Simulation summary

r²SCAN run on NiIr3Si2 (space group P-4m2), B interstitial finished: effective volume of one added boron atom = 2.4 Å^3, change in the cell's net magnetic moment due to a single boron interstitial = 0.00 Bohr magnetons
r²SCAN run on SrYNi (space group Cmcm) finished: magnetic moment = 0.00 μB per atom
r2SCAN+rVV10 run on AgIn5Se4S4 (space group P-42m) finished: V/N = 26.9 Å3/atom
r²SCAN run on TiFe14Al (space group Cmmm) (remark: 40% if the elements aren't told apart) finished: area fraction of the dominant facet family in the Wulff shape = 24 %
r2SCANh run on NaSr3Zr4(AsO4)8 (space group P1) finished: density ρ = 4.07 g/cm³, formation energy ΔEcp relative to the most competing phases = 51 meV per atom
r²SCAN run on Zr5CuBi3 (space group P6_3/mcm) finished: density ρ = 9.66 g/cm³, formation energy ΔEcp relative to the most competing phases = -67 meV per atom, cohesive energy = 4.84 eV/atom, electronic density of states at the Fermi level N(EF) = 0.50 per eV per atom
r²SCAN run on Ta2Be3Al (space group P6_3/mmc), (10-13) surface plane finished: surface energy per unit area = 2.77 J/m2
r2SCAN+rVV10 run on CdIn4As4Se (space group R3m) finished: B0 = 59 GPa
r²SCAN run on ErCu4Be (space group R3m) finished: formation energy from the elements = -0.21 eV/atom
r²SCAN run on NaVF6 (space group C2/m) finished: magnetic moment = 0.00 μB per atom
r²SCAN run on Sc7Ir2Te2 (space group Imm2) finished: V/N = 22.1 Å3/atom
r2SCAN+U run on Li2GeVO5 (space group P4/nmm) finished: B0 = 104 GPa
r²SCAN run on BiMg2O4 (space group P222_1), (010) surface plane (remark: may be polar) finished: surface energy per unit area = 0.84 J/m2
HSE06 run on Ba8Sr8Ca7MgMo8O48 (space group F-43m) finished: calculated Eg (with SOC) = 3.40 eV
HSE06 run on Lu2CTe (space group P6_3/mmc) finished: calculated electronic band gap = 0.00 eV
r2SCAN+rVV10 run on Be2GeSiN4 (space group I-4) finished: density ρ = 4.15 g/cm³, formation energy ΔEcp relative to the most competing phases = 7 meV per atom, cohesive energy = 5.60 eV/atom